First-principles data

crystal  space group  case  theory  result
FrVTe2  C2/c  -  r2SCAN+rVV10  calculated E_gap 0.07 eV
KGeF3  P21/m  -  r2SCAN+rVV10  in-plane electron effective mass 1.3 m_0; n-type DOS effective mass 6.1 m_0; effective density of states for electrons at T = 300 K 3.8e+20 cm⁻³; E_CB2 − E_CB1 0.75 eV; hole effective mass mp* 2.5 m_0; in-plane effective mass of holes 1.7 m_0
Mn2FeGe3  Cmmm  -  r²SCAN  elastic constant C44 61.5 GPa; elastic constant C55 66.7 GPa; elastic constant C66 99.5 GPa
WMo3  R-3m  -  r²SCAN  principal EFG component Vzz at the W site -3.75 ×10²¹ V/m²; tungsten electric field gradient (EFG) asymmetry parameter 0.00; principal EFG component Vzz at the Mo site -1.56 ×10²¹ V/m²; molybdenum electric field gradient (EFG) asymmetry parameter 0.17; magnitude of the Mo quadrupole coupling constant 0.827 MHz; max. NQR freq. (Mo) 0.247 MHz
MgCoSn2V3(PO4)6  P1  119Sn Mössbauer spectroscopy  r²SCAN  mean IS (vs. CaSnO3 or SnO2) 3.80 mm/s
WCo2Ir  Ama2  -  r²SCAN  DOS(EF) (with SOC) 0.62 per eV per atom; E_coh (SOC) 5.88 eV atom⁻¹
Y3RuIr2  P-3m1  -  r²SCAN  Y 4d electron count per atom (filled states) 2.1; centroid of the occupied Y 4d PDOS (EF = 0) -2.38 eV; Ru 4d electron count per atom (filled states) 7.5; centroid of the occupied Ru 4d PDOS (EF = 0) -1.54 eV; Ir 5d electron count per atom (filled states) 8.1; centroid of the occupied Ir 5d PDOS (EF = 0) -2.40 eV
ScMgPd  I4mm  -  r²SCAN  reflection dip wavelength λ_dip 400 nm; R at the reflectance dip 36 %
La3AuN  Pnma  -  r2SCAN+rVV10  E_form -1.04 eV atom⁻¹
Li4Tl3Pb  I4/mmm  -  r²SCAN  interband imaginary permittivity ε″ at 3 eV 0.99; interband imaginary permittivity ε″ at 5 eV 5.0
Fe2CrSe4  Cm  -  r²SCAN  Fe 3d electron count per atom (filled states) 6.3; iron 3d band centre (filled states only, valence band top at zero) -3.84 eV; Cr 3d electron count per atom (filled states) 4.8; chromium 3d band centre (filled states only, valence band top at zero) -2.44 eV; Se 4p electron count per atom (filled states) 4.7; selenium 4p band centre (filled states only, valence band top at zero) -3.31 eV
SrMgPH  R-3m  -  HSE  calculated Eg^dir 2.91 eV; calculated E_gap with SO coupling 2.30 eV